First-principles data

r2SCAN+U gives spinel ZnCo₂O₄ a strongest infrared line of 581 cm-1, a strongest infrared line's intensity of 2127 km/mol, a total infrared intensity of 3094 km/mol and a highest polar longitudinal frequency of 724 cm-1.
DFT-r2SCAN gives Ca6SnO8 (space group Fm-3m) a strongest infrared line of 305 cm-1, a strongest infrared line's intensity of 5528 km/mol, a total infrared intensity of 9727 km/mol and a highest polar longitudinal frequency of 583 cm-1.
r2SCAN+U and HSE06 predicts that Ca2CrSbO6 (space group P21/c) has a strongest infrared line of 630 cm-1, a strongest infrared line's intensity of 1005 km/mol, a total infrared intensity of 8435 km/mol and a highest polar longitudinal frequency of 766 cm-1.
DFT-r2SCAN gives Sr₅V₃O₁₂Br (space group No. 176) a strongest infrared line of 802 cm-1, a strongest infrared line's intensity of 6001 km/mol, a total infrared intensity of 12683 km/mol and a highest polar longitudinal frequency of 907 cm-1.
DFT-r2SCAN predicts that YCuMgSe₃ (space group No. 11) has a strongest infrared line of 187 cm-1, a strongest infrared line's intensity of 511 km/mol, a total infrared intensity of 2014 km/mol and a highest polar longitudinal frequency of 278 cm-1.
r2SCAN+rVV10 and r2SCAN gives Mg2SnSiAs4 (space group I-4) a strongest infrared line of 384 cm-1, a strongest infrared line's intensity of 636 km/mol, a total infrared intensity of 2293 km/mol and a highest polar longitudinal frequency of 397 cm-1.
r2SCAN+U and HSE06 predicts that CaLaFeCrO₆ (space group No. 7) has a strongest infrared line of 224 cm-1, a strongest infrared line's intensity of 1438 km/mol, a total infrared intensity of 14620 km/mol and a highest polar longitudinal frequency of 742 cm-1.
r2SCAN+rVV10 and r2SCAN predicts that BaMg₅Sb₄ (space group No. 164) has a strongest infrared line of 220 cm-1, a strongest infrared line's intensity of 1344 km/mol, a total infrared intensity of 3719 km/mol and a highest polar longitudinal frequency of 258 cm-1.
DFT-r2SCAN predicts that KCuZrSe3 (space group Cmcm) has a strongest infrared line of 87 cm-1, a strongest infrared line's intensity of 611 km/mol, a total infrared intensity of 2565 km/mol and a highest polar longitudinal frequency of 249 cm-1.
DFT-r2SCAN predicts that Mg3HgS4 (space group Pmn21) has a strongest infrared line of 338 cm-1, a strongest infrared line's intensity of 482 km/mol, a total infrared intensity of 3004 km/mol and a highest polar longitudinal frequency of 413 cm-1.
r2SCAN+U and HSE06 predicts that Ag2NiVS4 (space group P-42m) has a strongest infrared line of 415 cm-1, a strongest infrared line's intensity of 324 km/mol, a total infrared intensity of 526 km/mol and a highest polar longitudinal frequency of 428 cm-1.
r2SCAN and HSE06 predicts that Li₄NpO₅ (space group No. 87) has a strongest infrared line of 593 cm-1, a strongest infrared line's intensity of 2207 km/mol, a total infrared intensity of 7495 km/mol and a highest polar longitudinal frequency of 774 cm-1.
r2SCAN+rVV10 and r2SCAN gives CuHgSI (space group No. 33) a strongest infrared line of 330 cm-1, a strongest infrared line's intensity of 140 km/mol, a total infrared intensity of 356 km/mol and a highest polar longitudinal frequency of 352 cm-1.
r2SCAN and PBEsol+U predicts that CaMn2P2 (space group P-3m1) has a strongest infrared line of 303 cm-1, a strongest infrared line's intensity of 1037 km/mol, a total infrared intensity of 1919 km/mol and a highest polar longitudinal frequency of 346 cm-1.